MS2 run on orthorhombic W2MoSi6 [C222], neutral antisite Si on the W sublattice (SiW), supercell size: 36 atoms, reference: pure elements (remark: doubtful: it includes the strain energy of another functional's geometry) finished: E_f = 4.66 eV
RPBE run on Ge2SnSiO8 [Immm], neutral Ge vacancy, 36-atom cell, from the pure elements (remark: doubtful: it includes the strain energy of another functional's geometry) finished: E_f = 10.50 eV